Simulation summary

Ca2LaTaN4 (#31) by r2SCAN → electrons per atom (filled shells, N 2p) 4.3, band centre from the valence band top (filled shells, N 2p) -1.56 eV
La3MoO7 (#63) by r2SCAN+U → electrons per atom (filled shells, O 2p) 4.8, band centre from the valence band top (filled shells, O 2p) -3.09 eV